PrYO2 (R-3m) was studied in DFT-LDA, where its density of states N(E) averaged over approximately EF ± 0.2 eV equals 2.451 states/eV per atom, its average band velocity magnitude at EF equals 0.528 10⁵ m/s, its spin polarization near the Fermi level equals 92.48 % and its maximum spin magnetic moment on a single atom equals 1.929 μ_B. Nb4AsP3 (C2) was studied in mBEEF, where its density of states N(E) averaged over approximately EF ± 0.2 eV equals 0.110 states/eV per atom. VMoSi3Ge (Cm) (+1.5% (100) biaxial strain) was studied in vdW-DF2, where its density of states N(E) averaged over approximately EF ± 0.2 eV equals 0.418 states/eV per atom, its strain-induced change in total energy equals 5.794 meV atom⁻¹ and its average of the two in-plane principal stresses (tension taken as positive) equals 4.228 GPa. Within DFT-LDA, Sn2GeSi (P3m1) is found to have a density of states N(E) averaged over approximately EF ± 0.2 eV of 0.250 states/eV per atom and an average band velocity magnitude at EF of 4.462 10⁵ m/s. Within HSE, the zirconium copper silicide ZrCu2Si2 (I4/mmm) is found to have a density of states N(E) averaged over approximately EF ± 0.2 eV of 0.204 states/eV per atom. Within mBEEF, the vanadium molybdenum carbide VMoC2 (R3m) is found to have a density of states N(E) averaged over approximately EF ± 0.2 eV of 0.477 states/eV per atom and an average band velocity magnitude at EF of 3.789 10⁵ m/s. the yttrium gold arsenide YAu2As2 (P-3m1) was studied in HSE, where its density of states N(E) averaged over approximately EF ± 0.2 eV equals 0.243 states/eV per atom. the Ni-Au-Cu-Sn compound NiAu2CuSn2 (Immm) was studied in TPSS, where its density of states N(E) averaged over approximately EF ± 0.2 eV equals 0.432 states/eV per atom.